Calculated properties

Compound, Symmetry, Case, Method, Result
CsRb2CdF5, No. 71, (100) plane strained biaxially by -2.25%, HSE06, "theoretical E_g (direct) 6.480 eV; energy difference ΔE with respect to the unstrained lattice 5.623 meV/atom; average in-plane normal stress (+ tensile, − compressive) -1.751 GPa"
C12H18As2O5, No. 1, pressure: 1.5 GPa, CAM-B3LYP, theoretical E_g (direct) 4.955 eV
KMg2F5, No. 71, fixed KCd2F5 cell, PBEsol+D3, theoretical E_g (direct) 5.184 eV
Cs2NaCoC6N6, No. 225, -, DD-r2SCANH, theoretical E_g (direct) 9.937 eV